DFT results

K2CaSn2S4 in C2/m, monoclinic, +3.6% biaxial strain in the (100) plane, other dimensions held by DFT (PBEsol) → avg. NN distance rNN 2.725 Å, shortest S–neighbor distance in the first coordination shell 2.485 Å, first-shell S bond distance (max.) 2.836 Å
TaVTi4Ga2 in I4/mmm, tetragonal, on the lattice of TaVMn4Ga2 by r2SCAN meta-GGA → avg. NN distance rNN 2.641 Å, average distance from the Ti site to its 14 nearest neighbors 2.815 Å
LaAg2Al3 in P6/mmm, hexagonal, on the lattice of LaPd2Al3 by r2SCAN meta-GGA → avg. NN distance rNN 2.742 Å, average distance from the Ag site to its 6 nearest neighbors 2.655 Å
GeSn3O8 in C2/m, monoclinic, on the lattice of HfSn3O8 by r2SCAN meta-GGA → avg. NN distance rNN 2.012 Å, average distance from the Ge site to its 6 nearest neighbors 1.972 Å
RbK3Na2P2 in P3m1, trigonal, on the lattice of RbK3Na2As2 by HSE06 hybrid DFT → avg. NN distance rNN 3.290 Å, average distance from the P site to its 3 nearest neighbors 3.096 Å
CaBi in P63/mmc, +1.6% biaxial strain in the (0001) plane, other dimensions held by r2SCAN meta-GGA → avg. NN distance rNN 3.325 Å, shortest Ca–neighbor distance in the first coordination shell 3.325 Å, first-shell Ca bond distance (max.) 3.325 Å
K2LiAs in R3m, rhombohedral, on the lattice of K2LiP by r2SCAN meta-GGA → avg. NN distance rNN 3.010 Å, average distance from the As site to its 3 nearest neighbors 2.748 Å
Al5N2As3 in Imm2, orthorhombic, on the lattice of Ga5N2As3 by r2SCAN meta-GGA → avg. NN distance rNN 2.107 Å, mean first-shell distance ⟨R⟩ for the Al site 2.012 Å
CdZrZn2 in P4/mmm, tetragonal, on the lattice of MgZrZn2 by r2SCAN meta-GGA → avg. NN distance rNN 2.838 Å, average distance from the Cd site to its 12 nearest neighbors 2.925 Å
ErCu4Zn in F-43m, cubic, on the lattice of ScCu4Zn by DFT (PBEsol) → avg. NN distance rNN 2.542 Å, average distance from the Er site to its 16 nearest neighbors 2.867 Å
Ta4ON in I-4m2, tetragonal, on the lattice of Ta4CN by r2SCAN meta-GGA → avg. NN distance rNN 2.207 Å, average distance from the O site to its 6 nearest neighbors 2.232 Å
Cu2CdSiSe2Te2 in Fmm2, orthorhombic, on the lattice of Cu2ZnSiSe2Te2 by r2SCAN meta-GGA → avg. NN distance rNN 2.414 Å, average distance from the Cd site to its 4 nearest neighbors 2.699 Å